- orthorhombic Ga4In4As3P5 in Amm2, no. 38: PBE+D3 hole mass (harmonic mean over directions) 0.111 m_e
- monoclinic Fe2SbAsS2 in Pc, no. 7: DFT (PBE) (remark: doubtful) hole mass (harmonic mean over directions) 1.035 m_e
- CsPbBrCl2 in P4/mmm: DFT (PBE) hole mass (harmonic mean over directions) 0.188 m_e
- B2CSe, sheet: r²SCAN+rVV10 hole mass (harmonic mean over directions) 0.235 m_e